DFT results

r2SCAN predicts that NaNi$_2$Se$_2$ (P$\bar{3}$m1, trigonal) has a calculated energy gap of 0.00 eV.